formula; system; method; remark; result
nitrogen incorporated in place of oxygen in a low-density amorphous InGaZnO4 network (mass density 5.53 g/cm³); averaged over sites, E_F = CBM, ½N2 and ½O2 references; DD-PBE0; "a learned potential made the glass; not checked against measurements, and a related check on crystals missed; a single hole may be bound too weakly"; E_f (q = 0) 4.69 eV
CF2 adsorbed on θ-TaN(0001) whose next N layer is fully replaced by NH; coverage 1.12 per nm², reacted: CHF2 (with H from the surface, on N); vdW-DF2; "not checked against measurements; an idealized termination; other products may be lower"; reactive adsorption energy from the gas (negative if exothermic) -2.83 eV
amorphous Na2Si2O5; reaction Na-O + H2O → Na-OH + H-O of one molecule with one Na-O bond, at one 2.2 Å bond picked for a low transition state and for a low product, with the attacked Na bonded to 3 O, and the leaving O to 1 Si and 2 Na at angles of 87° and 145° to the bond, in the product; r²SCAN+rVV10; "a learned potential made the glass; other bonds change too; the product is barely a minimum"; "QTAIM charge of the attacked Na center 0.88 e; Bader charge on the leaving O atom -1.49 e; QTAIM charge of the molecule's O atom -1.43 e; q_Bader(transferred H) 0.65 e"
the aqueous cleavage of the Si-O bond of SiH(SiH3)2-OH (a cluster model of silicon) by HF with H3O⁺; 3 further explicit waters, etchant at 1 mol/L, its parts already together, associative path; DLPNO-CCSD(T)/CBS//B3LYP-D4 plus ωB97M-V/SMD solvation; this method missed its lab check; "effective activation Gibbs energy at 25 °C (maximum rise above the lowest preceding minimum, reactants included) 53.6 kJ/mol; base-10 logarithm of the per-bond Eyring rate in s⁻¹ at 25 °C and a pre-associated etchant concentration of 1 mol L⁻¹ 3.4"
the aqueous cleavage of the Ge-O bond of Ge(OH)3-OGeH3 (a cluster model of GeO2) by F⁻; 3 further explicit waters, etchant at 1 mol/L, associative path; LC-ωPBE-D3(BJ)/SMD//B3LYP-D4; this method missed its lab check; "Gibbs free energy of the reactant complex relative to the separated reactants at 25 °C 26.3 kJ/mol; relative Gibbs energy of TS1 (Ge-F formation, 25 °C, separated reactants taken as zero) 39.7 kJ/mol; Gibbs free energy of the first intermediate (adduct) relative to the separated reactants at 25 °C 24.2 kJ/mol; free energy of the second transition state (2 hydrogen transfers) with respect to the isolated reactants at 25 °C 78.9 kJ/mol; Gibbs energy ΔG of the 2nd intermediate (addition complex) relative to the infinitely separated reactants at 25 °C 78.7 kJ/mol; free energy of the third transition state (Ge-O bond breaking) with respect to the isolated reactants at 25 °C 80.0 kJ/mol"
Si(111) covered with hydrogen except at the reacting site; band of the antisymmetric Si-Cl stretch of Cl bonded to Si (one mode per cell) at the reacting site after the step SiH2Cl2(g) → SiHCl2* + H* (at two neighbouring top atoms (bare Si and bare Si)), A_cell = 1.2 nm²; r²SCAN+rVV10; "not checked against measurements; this method's intensities are noisy on Si and Ge, and weak ones by twofold or more; the product may have lower forms"; infrared intensity per cell for polarization perpendicular to the surface 0.0 km/mol
gaseous Hf(OH); name: hydroxohafnium; B2GP-PLYP-D3(BJ)//ωB97X-D3(BJ); "not checked against measurements; more diffuse functions might bind the anion more; the ion is at best metastable"; adiabatic electron affinity EA_ad -0.12 eV
aqueous cleavage of the Si-Si bond of SiF-Si at a corner of a ten-atom cage cut from silicon and capped with H, as on a (111) face (a cluster model of silicon) by F⁻; 3 additional explicit water molecules, 1 M etchant, associative pathway, not the lowest path found; ωB97M-V/SMD//B3LYP-D4; this method missed its lab check; effective activation Gibbs energy at 25 °C (maximum rise above the lowest preceding minimum, reactants included) 72.6 kJ/mol
wz-GaN:Mg,Zr with 8.33% Mg and 8.33% Zr as percentages of all cation sites; fully relaxed, single Ga40Mg4Zr4N48 SQS, single domain; PBEsol; not checked against measurements; "piezoelectric stress coefficient e33 1.24 C/m²; piezoelectric stress coefficient e31 -0.49 C/m²; piezoelectric stress coefficient e15 -0.30 C/m²; effective thin-film piezoelectric coefficient e31,f -0.91 C/m²"
α-cristobalite SiO2 (101) with silanol number α_OH = 4.9 nm⁻² (single silanols); "N atom (in C6H15HfN2; bonded to 2 C and Hf; accepting an H bond from O) of the adsorbed product of the step O-Hf(NEtMe)3* → O-Hf(NEtMe)(NMeCHMe)* + HNEtMe (earlier: Hf(NEtMe)4 binds at O-H and loses NEtMe as HNEtMe), coverage 0.61 × 10¹⁴ cm⁻²"; r²SCAN ΔSCF on r²SCAN+rVV10 geometries; "its lab check passed, but had no case like this; the product may have lower forms"; N 1s binding energy (referenced to the vacuum level of the adsorbate-free surface, calibrated to one measured line) 403.16 eV
acid ionization C5H6N⁺(aq) ⇌ H⁺(aq) + C5H5N(aq); ligand, in any protonation state: pyridine; PBE0-D3(BJ)/SMD//B3LYP-D4 with 12 explicit outer waters; the method's mean absolute error on like measurements is 1.6 log units; acidity constant pK_a at 25 °C 4.4
gas-phase dissociative electron attachment e⁻ + RuCp(CO)2 → Ru(CO)2 + Cp⁻; -; PBE0-D3(BJ)//ωB97X-D3(BJ); not checked against measurements; thermochemical threshold at 0 K 2.33 eV
gaseous CuCp(C2H4); name: (cyclopentadienyl)(ethylene)copper; ωB97X-D3(BJ); -; "Hirshfeld atomic charge of Cu 0.43 e; charge on the Cp moiety from Hirshfeld population analysis -0.39 e; Hirshfeld charge on the C2H4 ligand -0.04 e"
gas-phase reaction Al(dmap)I2 → Al(CH3N(CH2)CH3)I2 + CH3CHO; dmap: 1-dimethylamino-2-propoxide; CCSD(T)//PBE0-D3(BJ); not checked against measurements; Δ_rH(298 K) 272.1 kJ/mol
acid ionization [PbCl2(H2O)](aq) ⇌ H⁺(aq) + [PbCl2(OH)]⁻(aq); -; DLPNO-CCSD(T)/CBS//B3LYP-D4 plus ωB97M-V/SMD solvation with no outer waters and a literature proton hydration energy; "the same calculation in ωB97M-V/SMD missed its lab check; the method's mean absolute error on like measurements is 4.4 log units"; acidity constant pK_a at 25 °C 10.6
rhombohedral BaTiO3; La_Ti defect; HSE06; "less sure for a partly filled d or f shell; the host's gap is unsure; not checked against measurements"; "(0/-1) CTL above the VBM 0.57 eV; (0/-1) CTL below the CBM 3.72 eV"
amorphous In-Ga-Zn oxide (In:Ga:Zn = 4:2:3); "In atom (with a share of the trapped electrons; neighbours O at 2.10, 2.11 and 2.16 Å; nearest metal Zn at 2.65 Å; 2.86 Å from the defect) at interstitial H (charge -1; as a hydroxyl; nearest metals In at 2.6 Å, In at 2.8 Å, Zn at 2.8 Å, In at 2.9 Å and Zn at 3.0 Å)"; r2SCAN; "a learned potential made the glass; it may ionize in a larger cell; metals trap two of the electrons, and in HSE06 such forms are almost never as stable as charge +1"; additional s electron count in the atom's sphere compared with its defect-free value 0.17
amorphous HfO2 with 6.7 OH per nm²; "reaction Hf(NMe2)4 → HfC8H24N4(H)* (in which the surface's O-H bond parts, with what it took from the surface in brackets; Hf(NMe2)4 = tetrakis(dimethylamido)hafnium) at a full inhibitor layer of ethanethiol (bound by EtSH + OH* → C2H5S* + H2O; 3.3 per nm²), 1.19 nm² cell"; r²SCAN+rVV10; "not checked against measurements; an unconfirmed saddle; one patch of a glass that a learned potential made"; "transition-state energy relative to the separated reactants -0.70 eV; E_a from the adsorbed state 0.17 eV; ΔE_TS = E_TS(with inhibitor) − E_TS(without inhibitor), best site on each surface 1.75 eV"
Mo(110)/wz-AlN(0001)/Mo(110) heterostructure under short-circuit conditions; 8 cation planes thick, bcc Mo strained to fit the film, abrupt single-domain model, at the interface that the polarization points away from; r²SCAN+rVV10; not checked against measurements; "density of atomic contacts across the interface between film-side N and electrode-side Mo 21.6 per nm²; shortest contact distance between film N and electrode Mo atoms 2.16 Å; average contact length d_avg from nitrogen in the film to molybdenum in the electrode 2.39 Å; density of atomic contacts across the interface between film-side Al and electrode-side Mo 21.6 per nm²; shortest contact distance between film Al and electrode Mo atoms 2.73 Å; average contact length d_avg from aluminum in the film to molybdenum in the electrode 2.97 Å"
freestanding ZrO2 membrane with (101) faces and 8 cation layers, derived from the polar oIII polymorph (Pca2_1); top and bottom surfaces each with 1 NH replacing oxygen per 37 Å² cell, polar direction c; r²SCAN+rVV10; "not checked against measurements; it may have no barrier to the lower form; sensitive to the arrangement of H; only metastable"; "vacuum-level shift on going from the negatively to the positively polarised face -2.28 eV; ionization energy shift with respect to the bare film (referenced to the bulk band edge, average of both faces) -0.22 eV"
the reaction SiHI* → SiI* + H* on Si-terminated Mo5Si3(110); -; RPBE//rev-vdW-DF2; not checked against measurements; reaction energy at infinite separation of the adsorbed species -0.29 eV
nitrogen substituting for oxygen in amorphous indium gallium zinc oxide (In:Ga:Zn = 5:1:3); fourfold O site in the pristine host with Zn at 2.06 Å and In at 2.09, 2.12 and 2.46 Å, E_F = E_C, ½N2 and ½O2 as references; HSE06; "a learned potential made the glass; not checked against measurements, and a related check on crystals missed; a single hole may be bound too weakly; one site in one model"; E_f (q = 0) 4.60 eV
SiMe3(OEt) adsorbed on Ru(0001), with a full layer of H in fcc hollows; adsorbed as the whole molecule, 0.99 per square nanometre; rev-vdW-DF2; not checked against measurements; adsorption energy, negative when adsorption is favourable -0.51 eV
bare, unpassivated (110) NiAl; N atom (bonded to 2 H and C, and to Al of the surface) of intact adsorbed aniline, coverage 1.08 × 10¹⁴ cm⁻²; r²SCAN ΔSCF on r²SCAN+rVV10 geometries; its lab check passed, but had no case like this; binding energy of the N 1s photoemission line (zero at the Fermi level, calibrated using one measured line) 400.54 eV